DD-RSH-CAM run on tetragonal BaO3Ti (P4mm, #99), Fe-on-Ba substitution (remark: the perfect host is probably unstable at 0 K; this charge state isn't settled) finished: dNN(Fe–O) at q = -2 = 2.03 angstrom, off-center displacement of Fe (charge state -2) = 1.15 angstrom
HSE06 run on Al2MgO4 spinel (Fd-3m, #227), Fe-on-Al substitution finished: dNN(Fe–O) at q = +2 = 1.85 angstrom, off-center displacement of Fe (charge state +2) = 0.00 angstrom, dNN(Fe–O) at q = +1 = 1.88 angstrom, off-center displacement of Fe (charge state +1) = 0.00 angstrom, dNN(Fe–O) at q = 0 = 2.00 angstrom, off-center displacement of Fe (charge state 0) = 0.00 angstrom
r2SCAN run on O3W (P21/c, #14), Fe-on-W substitution (remark: this charge state isn't settled) finished: dNN(Fe–O) at q = +2 = 1.67 angstrom, off-center displacement of Fe (charge state +2) = 0.64 angstrom, dNN(Fe–O) at q = -1 = 1.67 angstrom, off-center displacement of Fe (charge state -1) = 0.10 angstrom, dNN(Fe–O) at q = -3 = 1.85 angstrom, off-center displacement of Fe (charge state -3) = 0.04 angstrom
HSE06 run on beta-Ga2O3 (C2/m, #12), Fe-on-Ga substitution, at the 4i position with 6 O nearest neighbours at 2.00 Å on average finished: dNN(Fe–O) at q = -1 = 2.00 angstrom, off-center displacement of Fe (charge state -1) = 0.02 angstrom
DD-RSH-CAM run on Si2ON2 (Cmc21), interstitial Fe finished: dNN(Fe–O) at q = +2 = 2.15 angstrom, dNN(Fe–O) at q = +1 = 2.25 angstrom, dNN(Fe–N) at q = -1 = 2.07 angstrom, dNN(Fe–N) at q = -2 = 2.20 angstrom, dNN(Fe–N) at q = -3 = 2.15 angstrom
r2SCAN run on anatase O2Ti, Fe interstitial (remark: this charge state isn't settled) finished: dNN(Fe–O) at q = +6 = 1.73 angstrom, dNN(Fe–O) at q = +2 = 1.96 angstrom
DD-RSH-CAM run on alpha-OSn (P4/nmm, #129), Fe interstitial (remark: this charge state isn't settled) finished: dNN(Fe–O) at q = +2 = 2.02 angstrom
DD-RSH-CAM run on α-Al2O3, Fe-on-Al substitution finished: dNN(Fe–O) at q = 0 = 1.93 angstrom, off-center displacement of Fe (charge state 0) = 0.05 angstrom, dNN(Fe–O) at q = -1 = 1.95 angstrom, off-center displacement of Fe (charge state -1) = 0.11 angstrom, dNN(Fe–O) at q = -2 = 2.02 angstrom, off-center displacement of Fe (charge state -2) = 0.22 angstrom
DD-RSH-CAM run on GaInO4Zn (R3m, #160), Fe-on-In substitution (remark: this charge state isn't settled) finished: dNN(Fe–O) at q = +3 = 1.93 angstrom, off-center displacement of Fe (charge state +3) = 0.21 angstrom, dNN(Fe–O) at q = +1 = 2.00 angstrom, off-center displacement of Fe (charge state +1) = 0.12 angstrom, dNN(Fe–O) at q = 0 = 2.05 angstrom, off-center displacement of Fe (charge state 0) = 0.02 angstrom
r2SCAN run on monoclinic O2Zr (P21/c, #14), Fe interstitial finished: dNN(Fe–O) at q = +4 = 1.80 angstrom, dNN(Fe–O) at q = +3 = 1.81 angstrom, dNN(Fe–O) at q = 0 = 1.96 angstrom, dNN(Fe–O) at q = -1 = 1.93 angstrom, dNN(Fe–O) at q = -2 = 1.92 angstrom